{"formula": "chromium(III) vanadate (CrVO4)", "sg": "Imma", "xc": "r2SCAN+U", "calculated least direct gap [eV]": 1.34}
{"formula": "magnesium beryllium selenide (MgBe2Se3)", "sg": "Imm2", "xc": "hybrid DFT (HSE06)", "calculated least direct gap [eV]": 3.60}
{"formula": "MgVO2", "sg": "R-3m", "xc": "r2SCAN+U+rVV10", "calculated least direct gap [eV]": 2.69}
{"formula": "Rb3PbLa4Ta5O21", "sg": "Pm", "xc": "DFT (PBEsol)", "calculated least direct gap [eV]": 3.06}
{"formula": "nickel aluminum selenide (Ni2AlSe4)", "sg": "R-3m", "xc": "r2SCAN+rVV10", "calculated least direct gap [eV]": 0.72}
{"formula": "CuSn2(AsO4)3", "sg": "Cc", "xc": "hybrid DFT (HSE06)", "calculated least direct gap [eV]": 1.56, "calculated band gap with spin-orbit coupling [eV]": 1.51}
{"formula": "orthorhombic dysprosium orthoaluminate", "xc": "hybrid DFT (HSE06)", "remark": "4f levels left out", "calculated least direct gap [eV]": 7.45}
{"formula": "lanthanum orthoborate (LaBO3)", "sg": "C2/c", "xc": "hybrid DFT (HSE06)", "calculated least direct gap [eV]": 6.68}